DFT results

Formula & System & Functional & Remark & Barrier to migrate 10 Å from its lowest site [eV] \\
\hline
an extra Mo atom in amorphous As2Se3 & charge 0, mean over cells & HSE06 on r²SCAN geometries & not checked against measurements; a learned potential made the glass; a saddle is unconfirmed; a lower path may be missing; the guest binds to a flaw of the glass in some cells; the glass settles at the lowest site, which raises the barrier & 2.70 \\
additional iridium atom in the amorphous Al$_2$SiO$_5$ matrix & charge 0, mean over cells & DD-PBE0 on r²SCAN geometries & not checked against measurements; a learned potential made the glass & 2.12 \\
extra Ni atom in low-density amorphous SiO$_2$ & charge 0, mean over cells & HSE06 on r²SCAN geometries & not checked against measurements; the glass is a bond-switching model & 1.31 \\
additional iridium atom in the amorphous GeO$_2$ matrix & charge +1, mean over cells & HSE06 on r²SCAN geometries & not checked against measurements; a learned potential made the glass; a lower path may be missing; a saddle is unconfirmed & 2.74 \\
additional germanium atom in an amorphous Si-rich SiN:H matrix with 13 atomic percent hydrogen & charge 0, mean over cells & r²SCAN+rVV10 on r²SCAN geometries & not checked against measurements; the glass is a bond-switching model & 3.43 \\
additional yttrium atom in the amorphous Ta$_3$N$_5$ matrix & charge +3, mean over cells & r²SCAN+rVV10 on r²SCAN geometries & not checked against measurements; a learned potential made the glass; a lower path may be missing & 4.78 \\
additional aluminum atom in the amorphous Y$_2$Si$_2$O$_7$ matrix & charge +3, mean over cells & DD-PBE0 on r²SCAN geometries & not checked against measurements; a learned potential made the glass; a lower path may be missing & 3.44 \\
additional titanium atom in the amorphous HfAl$_2$O$_5$ matrix & charge 0, mean over cells & r²SCAN+rVV10 on r²SCAN geometries & not checked against measurements; a learned potential made the glass; an electronic state is unsure; a lower path may be missing; charge or spin leaves the guest in some cells & 3.19 \\
additional cobalt atom in the amorphous AlN matrix & charge +1, mean over cells & r2SCAN & not checked against measurements; a learned potential made the glass; a saddle is unconfirmed & 2.62 \\
an extra Mo atom in hydrogenated amorphous silicon carbonitride (SiCN:H) with 21% H & charge 0, mean over cells & r²SCAN+rVV10 on r²SCAN geometries & not checked against measurements; the glass is a bond-switching model; the guest binds to a flaw of the glass in some cells; a lower path may be missing; the glass settles at the lowest site, which raises the barrier & 5.48 \\
additional lanthanum atom in the amorphous In$_2$O$_3$ matrix & charge +3, mean over cells & PBEsol on r²SCAN geometries & not checked against measurements; a learned potential made the glass; a lower path may be missing & 3.70 \\
additional indium atom in the amorphous Y$_2$O$_3$ matrix & charge +1, mean over cells & HSE06 on r²SCAN geometries & not checked against measurements; a learned potential made the glass & 3.86 \\
additional molybdenum atom in the amorphous TiSi$_2$O$_6$ matrix & charge 0, mean over cells & PBEsol on r²SCAN geometries & not checked against measurements; a learned potential made the glass; charge or spin leaves the guest in some cells; an electronic state is unsure & 2.87 \\
interstitial Ge in H-free amorphous SiOC at 9% C & charge 0, mean over cells & HSE06 on r²SCAN geometries & not checked against measurements; the glass is a bond-switching model & 3.24 \\
additional titanium atom in the amorphous Si$_3$N$_4$ matrix & charge 0, mean over cells & r²SCAN+rVV10 on r²SCAN geometries & not checked against measurements; a learned potential made the glass; the guest binds to a flaw of the glass in some cells; a lower path may be missing; charge or spin leaves the guest in some cells & 3.90 \\
additional iridium atom in the amorphous SrTiO$_3$ matrix & charge +1, mean over cells & DD-PBE0 on r²SCAN geometries & not checked against measurements; a learned potential made the glass & 3.20 \\
an extra Ni atom in amorphous SiO2 with one OH group to six Si & charge +1, mean over cells & PBEsol on r²SCAN geometries & not checked against measurements; the glass is a bond-switching model & 0.95 \\
additional indium atom in the amorphous Ta$_3$N$_5$ matrix & charge +3, mean over cells & PBEsol on r²SCAN geometries & not checked against measurements; a learned potential made the glass; a lower path may be missing & 3.41 \\
an extra Hf atom in amorphous InGaZnO4 & charge +4, mean over cells & r2SCAN & not checked against measurements; a learned potential made the glass; a lower path may be missing & 4.47 \\
an extra Ir atom in amorphous Y2Si2O7 & charge +1, mean over cells & HSE06 on r²SCAN geometries & not checked against measurements; a learned potential made the glass; a lower path may be missing & 3.04 \\
interstitial Rh in phosphosilicate glass, one P to every eight Si & charge +1, mean over cells & PBEsol on r²SCAN geometries & not checked against measurements; the glass is a bond-switching model; an electronic state is unsure & 1.11 \\
additional silver atom in the amorphous GeSe matrix & charge +1, mean over cells & PBEsol on r²SCAN geometries & not checked against measurements; a learned potential made the glass & 0.53 \\
additional rhodium atom in the amorphous SrTiO$_3$ matrix & charge 0, mean over cells & r²SCAN+rVV10 on r²SCAN geometries & not checked against measurements; a learned potential made the glass & 1.45 \\
additional indium atom in the amorphous LaAlO$_3$ matrix & charge +3, mean over cells & PBEsol on r²SCAN geometries & not checked against measurements; a learned potential made the glass; a lower path may be missing & 3.02 \\
additional tungsten atom in the amorphous GeSe matrix & charge +1, mean over cells & DD-PBE0 on r²SCAN geometries & not checked against measurements; a learned potential made the glass; a saddle is unconfirmed; a lower path may be missing & 4.13 \\
one Y interstitial in organosilicate glass (SiCOH) with one CH3 per Si & charge +1, mean over cells & r²SCAN+rVV10 on r²SCAN geometries & not checked against measurements; the glass is a bond-switching model; a saddle is unconfirmed; a lower path may be missing & 4.51 \\
an extra Ga atom in amorphous TiO2 & charge +3, mean over cells & r2SCAN & not checked against measurements; a learned potential made the glass; a lower path may be missing & 2.11 \\
additional manganese atom in the amorphous HfO$_2$ matrix & charge +2, mean over cells & HSE06 on r²SCAN geometries & not checked against measurements; a learned potential made the glass & 3.11 \\
additional tungsten atom in the amorphous Si$_2$N$_2$O matrix & charge 0, mean over cells & HSE06 on r²SCAN geometries & not checked against measurements; a learned potential made the glass; a lower path may be missing; the guest binds to a flaw of the glass in some cells & 4.32 \\
additional iridium atom in the amorphous Zr$_2$Al$_2$O$_7$ matrix & charge 0, mean over cells & r²SCAN+rVV10 on r²SCAN geometries & not checked against measurements; a learned potential made the glass & 2.37 \\
an extra K atom in amorphous Ta3N5 & charge +1, mean over cells & r²SCAN+rVV10 on r²SCAN geometries & not checked against measurements; a learned potential made the glass; a lower path may be missing; the glass settles at the lowest site, which raises the barrier & 5.78 \\
additional rhodium atom in the amorphous Y$_2$Si$_2$O$_7$ matrix & charge +1, mean over cells & r²SCAN+rVV10 on r²SCAN geometries & not checked against measurements; a learned potential made the glass & 2.84 \\